Simulation summary

compound & symmetry & system & experiment & theory & remark & formation energy [eV/atom] \\
\hline
hexagonal Ta-Al compound TaAl$_{5}$ & P6$_{3}$22, no. 182 & - & - & TPSS & doubtful: it includes the strain energy of another functional's geometry & -0.16 \\
cubic NaSrIn$_{3}$P$_{4}$ (sodium strontium indium phosphide) & P-43m, no. 215 & - & - & RPBE+D3 & - & -0.34 \\
trigonal AlGa$_{2}$SbAs$_{2}$ & P3m1, no. 156 & - & - & PBEsol & - & -0.25 \\
orthorhombic Ta$_{2}$VSi$_{6}$ (tantalum vanadium silicide) & C222, no. 21 & - & - & PET-OMAD-S (machine-learned potential) & - & -0.57 \\
trigonal Mo-Re compound Mo$_{3}$Re$_{7}$ & P3m1, no. 156 & - & - & PBEsol & - & 0.14 \\
hexagonal CuO (copper oxide) & P6$_{3}$mc, no. 186 & - & CuO (monoclinic, C2/c): formation enthalpy -157.3 kJ/mol, or -0.8152 eV/atom & LDA & - & -0.60 \\
trigonal ordered MoS$_{1.5}$Se$_{0.5}$ & P3m1, no. 156 & - & - & PBE+D3(BJ) & - & -0.93 \\
hexagonal ordered W$_{0.5}$Mo$_{0.5}$Se$_{2}$ & P-6m2, no. 187 & - & - & r²SCAN+rVV10 & - & -0.69 \\
trigonal Ge$_{2}$SbGaTe$_{5}$ & P3m1, no. 156 & - & - & LDA & doubtful: it includes the strain energy of another functional's geometry & -0.10 \\
ZnGeN2 & P21/c & - & - & PBE & - & -0.09 \\
cubic K-Sr compound K$_{3}$Sr & Pm-3m, no. 221 & - & - & PBEsol & - & 0.12 \\
tetragonal SrAl$_{2}$PbO$_{6}$ (strontium aluminum lead oxide) & P4/mmm, no. 123 & - & - & PBE & doubtful: it includes the strain energy of another functional's geometry & -2.19 \\
rhombohedral HfSi$_{5}$N$_{8}$ & R-3m, no. 166 & - & - & MACE-MPA-0 (machine-learned potential) & - & -0.92 \\
monoclinic Rh-Cu-Al compound Rh$_{2}$CuAl$_{5}$ & Pm, no. 6 & - & - & PBEsol & - & -0.55 \\
SnMo2CGe2 & P3m1 & - & - & PBE & - & 0.52 \\
rhombohedral Cr$_{7}$PtO$_{12}$ (chromium platinum oxide) & R-3, no. 148 & - & - & PBE+U & - & -1.95 \\
Bi2Se3 & - & sheet & - & PBE+D3+SOC & doubtful: it includes the strain energy of another functional's geometry & -0.27 \\
cubic Ni-Ag-Cu-Al compound NiAgCuAl & F-43m, no. 216 & - & - & MS2 & - & -0.13 \\
Al3AsSb2 & Imm2 & - & - & PBE+D3(BJ) & - & -0.18 \\
rhombohedral ordered Sc$_{0.6}$In$_{0.2}$Al$_{0.2}$N & R3m, no. 160 & - & - & revTPSS & doubtful: it includes the strain energy of another functional's geometry & -1.35 \\
trigonal ordered SnS$_{0.5}$Se$_{1.5}$ & P-3m1, no. 164 & - & - & optB88-vdW & - & -0.11 \\
orthorhombic IrNiGeSi & Pmc2$_{1}$, no. 26 & - & - & PBE & doubtful: it includes the strain energy of another functional's geometry & -0.40 \\
Cs2AuBr4 & I4/mmm & - & - & PBEsol & - & -1.24 \\
orthorhombic Lu-Y-In-Ga compound LuYIn$_{4}$Ga$_{2}$ & Pmm2, no. 25 & - & - & SevenNet-0 (machine-learned potential) & - & -0.42 \\